Computed values

According to HISS, O vacancy decorated with 2 H atoms near the amorphous HfO2/amorphous SiO2 interface (5.5 angstroms inside the HfO2 (amorphous) from interface 1) (remark: one site in one model; a metastable level in HSE06; the passivant doesn't stay bonded at the defect; the same calculation in HSE06 missed its lab check) has a (+4/+3) charge transition level above the VBM of amorphous HfO2 of 4.52 eV and a (+3/+2) charge transition level above the VBM of amorphous HfO2 of 2.39 eV.